First-principles data

- Cd2SeTe (P3m1, trigonal): bond-order (force field) energy relative to the Cm phase 6.31 meV/atom